Calculated properties

r2SCAN run on AuPbSm (P63/mmc) finished: plasma frequency = 2.80 eV, rms Fermi velocity = 4.15 ×10⁵ m/s, resistivity times mean free path = 29.9 ×10⁻¹⁶ Ω m², lowest plasma frequency = 2.05 eV, highest plasma frequency = 3.11 eV, resistivity times mean free path along best axis = 25.6 ×10⁻¹⁶ Ω m²
r²SCAN+rVV10 run on BiIn4Se8Sn (R3m) finished: plasma frequency = 2.40 eV, rms Fermi velocity = 6.03 ×10⁵ m/s, resistivity times mean free path = 51.8 ×10⁻¹⁶ Ω m², lowest plasma frequency = 2.17 eV, highest plasma frequency = 2.82 eV, resistivity times mean free path along best axis = 39.4 ×10⁻¹⁶ Ω m²
r2SCAN run on NRhTi2 (R-3m) finished: plasma frequency = 4.53 eV, rms Fermi velocity = 3.25 ×10⁵ m/s, resistivity times mean free path = 8.69 ×10⁻¹⁶ Ω m², lowest plasma frequency = 3.16 eV, highest plasma frequency = 5.08 eV, resistivity times mean free path along best axis = 6.93 ×10⁻¹⁶ Ω m²
r2SCAN run on AgBa3Sr (Cm) finished: plasma frequency = 1.32 eV, rms Fermi velocity = 2.15 ×10⁵ m/s, resistivity times mean free path = 68.2 ×10⁻¹⁶ Ω m², lowest plasma frequency = 1.14 eV, highest plasma frequency = 1.51 eV, resistivity times mean free path along best axis = 51.2 ×10⁻¹⁶ Ω m²
r2SCAN run on Hf3N8TaZr4 (R-3m) finished: plasma frequency = 7.39 eV, rms Fermi velocity = 8.77 ×10⁵ m/s, resistivity times mean free path = 8.22 ×10⁻¹⁶ Ω m², lowest plasma frequency = 7.34 eV, highest plasma frequency = 7.48 eV, resistivity times mean free path along best axis = 7.98 ×10⁻¹⁶ Ω m²
r2SCAN run on BLaPd6 (R-3m) finished: plasma frequency = 3.32 eV, rms Fermi velocity = 4.64 ×10⁵ m/s, resistivity times mean free path = 22.2 ×10⁻¹⁶ Ω m², lowest plasma frequency = 2.86 eV, highest plasma frequency = 4.09 eV, resistivity times mean free path along best axis = 14.5 ×10⁻¹⁶ Ω m²
r2SCAN run on Au2La2Sc (P4/mbm) finished: plasma frequency = 2.75 eV, rms Fermi velocity = 2.58 ×10⁵ m/s, resistivity times mean free path = 18.3 ×10⁻¹⁶ Ω m², lowest plasma frequency = 2.65 eV, highest plasma frequency = 2.93 eV, resistivity times mean free path along best axis = 15.2 ×10⁻¹⁶ Ω m²
r2SCAN run on YMgRh4Al2 (P4/mmm) finished: plasma frequency = 3.98 eV, rms Fermi velocity = 6.08 ×10⁵ m/s, resistivity times mean free path = 21.4 ×10⁻¹⁶ Ω m², lowest plasma frequency = 3.86 eV, highest plasma frequency = 4.21 eV, resistivity times mean free path along best axis = 19.1 ×10⁻¹⁶ Ω m²